Simulation summary

## amorphous In-Ga-Zn-O (In:Ga:Zn = 1:1:4), O atom (bonded to 2 In, 1 Ga and 1 Zn; 2.96 Å from the defect) at an O vacancy holding two H (charge +2; as one H on metal and a hydroxyl; the missing O was bonded to 2 In and 2 Zn; nearest metals In at 1.9 Å, Zn at 2.1 Å, Zn at 2.2 Å, Ga at 3.1 Å and In at 3.2 Å)
LAK on r²SCAN geometries results
remark: such values missed their lab check; a learned potential made the glass
electric quadrupole coupling constant C_Q of the O-17 nucleus: -2.28 MHz